Calculated properties

## bixbyite yttria, nearest-neighbor Si$_\text{Y}$–N$_\text{O}$ pair, charge +4, C1 symmetry, local vibrational mode: the 2nd highest of 6
PBEsol at r2SCAN's lattice results
remark: its lab check passed, but had no case like this
harmonic wavenumber ν̃: 920 1/cm

## monoclinic zirconium dioxide in P2$_1$/c, No. 14, nearest-neighbor Sc$_\text{Zr}$–Hf$_\text{Zr}$ pair, charge -1, atom: Sc with 7 O at 2.07 to 2.33 Å, part of the defect
PBEsol ΔSCF on r2SCAN geometries results
remark: such values missed their lab check, which had only other elements
Sc 2p XPS chemical shift vs. Sc on the Zr site (q = -1): -0.01 eV